Computed values

polar o-Hf0.5Zr0.5O2 with 3.12% of the cations replaced by Ca and 1.56% of the O sites left vacant as compensation, ε = +2% (biaxial), (111) film, Zr16Hf15CaO63 SQS supercell, uniform P reversal, oxygen moving across the cation planes via a Pbcm structure
functional: DFT (PBEsol)
remark: not checked against measurements
ferroelectric switching energy barrier: 155.4 meV per formula unit
ΔE between final and initial polarization states, E_final − E_initial, with dopants kept on their original sites: -1.1 meV per formula unit
Ps along c (ΔP/2): 69.1 μC/cm²

Pca2₁ HfO2 with In on 6.25% and Nb on 6.25% of the cation sites, fully relaxed, one Hf28In2Nb2O64 SQS, uniform switching through the tetragonal P4_2/nmc structure
functional: DFT (r2SCAN)
remark: not checked against measurements; the tetragonal structure is distorted
ferroelectric switching energy barrier: 72.4 meV per formula unit
ΔE between final and initial polarization states, E_final − E_initial, with dopants kept on their original sites: -1.0 meV per formula unit
Ps along c (ΔP/2): 51.9 μC/cm²

Pca21-phase HfO2 with Mo on 6.25% and vacancies on 3.12% of the cation sites, the vacancies compensating the dopant charge, no applied stress, one quasirandom Hf29Mo2O64 supercell, lowest-energy route found for polarity inversion of 32 f.u., path unconstrained
functional: DFT (r2SCAN)
remark: not checked against measurements; the saddle is unconfirmed
ferroelectric switching energy barrier: 42.7 meV per formula unit

polar o-HfO2 with 3.12% of the cations replaced by Ba and 1.56% of the O sites left vacant as compensation, (111)-oriented film at +2% epitaxial strain, biaxial, one Hf31BaO63 special quasirandom structure, uniform switching through the t-phase
functional: DFT (r2SCAN)
remark: not checked against measurements; the tetragonal structure is no minimum here, so the path may pass by others
ferroelectric switching energy barrier: 55.3 meV per formula unit
ΔE between final and initial polarization states, E_final − E_initial, with dopants kept on their original sites: 33.8 meV per formula unit
Ps along c (ΔP/2): 40.4 μC/cm²

ZrO2 in the polar orthorhombic Pca2_1 phase, film orientation (001), biaxial strain 0%, switching mode uniform, path with polar and spacer layers exchanged
functional: DFT-LDA
remark: not checked against measurements
ferroelectric switching energy barrier: 42.1 meV per formula unit
Ps along c (ΔP/2): 56.4 μC/cm²

polar o-ZrO2 with 6.25% of the cations replaced by Y and 1.56% of the O sites left vacant as compensation, (001)-oriented film at -1% epitaxial strain, biaxial, one Zr30Y2O63 special quasirandom structure, uniform switching through the t-phase
functional: DFT-LDA
remark: not checked against measurements
ferroelectric switching energy barrier: 25.3 meV per formula unit
ΔE between final and initial polarization states, E_final − E_initial, with dopants kept on their original sites: 13.8 meV per formula unit
Ps along c (ΔP/2): 52.1 μC/cm²

wurtzite GaN with Y on 8.33% of the cation sites, (0001) film at -3% biaxial strain, one quasi-random Ga44Y4N48 cell, lowest unconstrained path found for polarization reversal in 48 formula units
functional: DFT (r2SCAN)
remark: not checked against measurements
ferroelectric switching energy barrier: 102.3 meV per formula unit

polar orthorhombic (Pca21) HfO2 with Ce on 6.25% of the cation sites, (001) film at -1% biaxial strain, one quasi-random Hf30Ce2O64 cell, uniform polarization reversal through the tetragonal structure
functional: r2SCAN+rVV10
remark: not checked against measurements
ferroelectric switching energy barrier: 74.4 meV per formula unit
ΔE between final and initial polarization states, E_final − E_initial, with dopants kept on their original sites: 3.3 meV per formula unit
Ps along c (ΔP/2): 54.6 μC/cm²

Pca2₁ Hf0.5Zr0.5O2 with Y on 6.25% and Ta on 6.25% of the cation sites, zero stress, single Hf14Zr14Y2Ta2O64 SQS, homogeneous polarization switching via Pbcm, O ions crossing the cation planes
functional: DFT (PBEsol)
remark: not checked against measurements
ferroelectric switching energy barrier: 146.7 meV per formula unit
ΔE between final and initial polarization states, E_final − E_initial, with dopants kept on their original sites: 0.2 meV per formula unit
Ps along c (ΔP/2): 67.1 μC/cm²

polar orthorhombic (Pca21) HfO2, (101) film at +1% biaxial strain, lowest unconstrained path found for polarization reversal in 32 formula units
functional: DFT (r2SCAN)
remark: not checked against measurements
ferroelectric switching energy barrier: 69.9 meV per formula unit

polar orthorhombic (Pca21) Hf0.5Zr0.5O2 with La on 6.25% of the cation sites, Ge on 3.12% of the cation sites and compensating vacancies on 1.56% of the O sites, stress-free, one quasi-random Zr15Hf14La2GeO63 cell, lowest unconstrained path found for polarization reversal in 32 formula units
functional: HSE06 on r2SCAN+rVV10 geometries
remark: not checked against measurements
ferroelectric switching energy barrier: 25.4 meV per formula unit

wurtzite GaN with Be on 2.08% of the cation sites and O on 2.08% of the anion sites, stress-free, one quasi-random Ga47BeN47O cell, uniform polarization reversal through the layered hexagonal structure
functional: r2SCAN+rVV10
remark: not checked against measurements
ferroelectric switching energy barrier: 477.4 meV per formula unit
ΔE between final and initial polarization states, E_final − E_initial, with dopants kept on their original sites: 0.0 meV per formula unit
Ps along c (ΔP/2): 133.8 μC/cm²

wurtzite AlN containing 25 at.% lutetium relative to total cations, zero external stress, single Al36Lu12N48 SQS cell, concerted ferroelectric switching via layered hexagonal geometry
functional: HSE06 on r2SCAN+rVV10 geometries
remark: not checked against measurements
ferroelectric switching energy barrier: 195.3 meV per formula unit

polar orthorhombic HfO2 with Ti substituting for 3.12% of the cations, fully relaxed, one Hf31TiO64 SQS, uniform switching through the tetragonal P4_2/nmc structure
functional: DFT (PBEsol)
remark: not checked against measurements
ferroelectric switching energy barrier: 73.0 meV per formula unit
ΔE between final and initial polarization states, E_final − E_initial, with dopants kept on their original sites: 0.0 meV per formula unit
Ps along c (ΔP/2): 54.5 μC/cm²

polar orthorhombic (Pca21) HfO2 with Al on 3.12% of the cation sites, Gd on 3.12% of the cation sites and compensating vacancies on 1.56% of the O sites, stress-free, one quasi-random Hf30AlGdO63 cell, uniform polarization reversal through the tetragonal structure
functional: r2SCAN+rVV10
remark: not checked against measurements; the tetragonal structure is distorted
ferroelectric switching energy barrier: 56.9 meV per formula unit
ΔE between final and initial polarization states, E_final − E_initial, with dopants kept on their original sites: 8.3 meV per formula unit
Ps along c (ΔP/2): 47.9 μC/cm²

polar orthorhombic (Pca21) HfO2 with 12.5% Si on the cation sites, the dopants filling adjacent cation planes in turn, normal to the a axis, zero stress, Hf28Si4O64 supercell, homogeneous switching with the polar and spacer layers exchanging roles
functional: DFT (PBEsol)
remark: not checked against measurements
ferroelectric switching energy barrier: 51.7 meV per formula unit
ΔE between final and initial polarization states, E_final − E_initial, with dopants kept on their original sites: 21.3 meV per formula unit
Ps along c (ΔP/2): 37.3 μC/cm²

hexagonal wurtzite Al0.75Sc0.25N having Zn on 6.25% of its cation sites and compensating vacancies on 2.08% of its N sites, no applied stress, one quasirandom Al33Sc12Zn3N47 supercell, lowest-energy route found for polarity inversion of 48 f.u., path unconstrained
functional: DFT-LDA
remark: not checked against measurements
ferroelectric switching energy barrier: 67.6 meV per formula unit

wurtzite ZnO containing 41.7 at.% magnesium relative to total cations, no applied stress, one quasirandom Zn28Mg20O48 supercell, lowest-energy route found for polarity inversion of 48 f.u., path unconstrained
functional: DFT (PBEsol)
remark: not checked against measurements; its saddle is one of uniform reversal
ferroelectric switching energy barrier: 46.1 meV per formula unit

wurtzite-structure GaN containing 4.17 at.% magnesium and 4.17 at.% titanium relative to total cations, zero external stress, single Ga44Mg2Ti2N48 SQS cell, concerted ferroelectric switching via layered hexagonal geometry
functional: DFT (PBEsol)
remark: not checked against measurements
ferroelectric switching energy barrier: 402.9 meV per formula unit
ΔE between final and initial polarization states, E_final − E_initial, with dopants kept on their original sites: 0.8 meV per formula unit
Ps along c (ΔP/2): 132.4 μC/cm²

Pca2₁ ZrO2 with La on 3.12% and Nb on 3.12% of the cation sites, fully relaxed, one Zr30LaNbO64 SQS, uniform switching through the tetragonal P4_2/nmc structure
functional: DFT (r2SCAN)
remark: not checked against measurements
ferroelectric switching energy barrier: 33.5 meV per formula unit
ΔE between final and initial polarization states, E_final − E_initial, with dopants kept on their original sites: -4.1 meV per formula unit
Ps along c (ΔP/2): 50.3 μC/cm²

polar orthorhombic (Pca21) HfO2 with Ti on 6.25% of the cation sites, (111) film at +2% biaxial strain, one quasi-random Hf30Ti2O64 cell, uniform polarization reversal through the tetragonal structure
functional: DFT (r2SCAN)
remark: not checked against measurements; the tetragonal structure is distorted
ferroelectric switching energy barrier: 59.4 meV per formula unit
ΔE between final and initial polarization states, E_final − E_initial, with dopants kept on their original sites: 7.6 meV per formula unit
Ps along c (ΔP/2): 43.5 μC/cm²

wurtzite Al0.75Sc0.25N containing 12.5 at.% boron relative to total cations, zero external stress, single Al30Sc12B6N48 SQS cell, concerted ferroelectric switching via layered hexagonal geometry
functional: HSE06 on r2SCAN+rVV10 geometries
remark: not checked against measurements
ferroelectric switching energy barrier: 182.8 meV per formula unit

wurtzite Al0.67Sc0.33N containing 8.33 at.% lanthanum relative to total cations, (0001) film, εxx = εyy = -2%, single SQS cell (Al28Sc16La4N48), lowest unconstrained switching pathway found, 48 f.u. switched
functional: DFT (PBEsol)
remark: not checked against measurements
ferroelectric switching energy barrier: 59.0 meV per formula unit

polar o-HfO2 with 3.12% of the cations replaced by Ca and 1.56% of the O sites left vacant as compensation, (001)-oriented film at 0% epitaxial strain, biaxial, one Hf31CaO63 special quasirandom structure, uniform switching through the t-phase
functional: DFT (PBEsol)
remark: not checked against measurements
ferroelectric switching energy barrier: 64.7 meV per formula unit
ΔE between final and initial polarization states, E_final − E_initial, with dopants kept on their original sites: 15.3 meV per formula unit
Ps along c (ΔP/2): 50.0 μC/cm²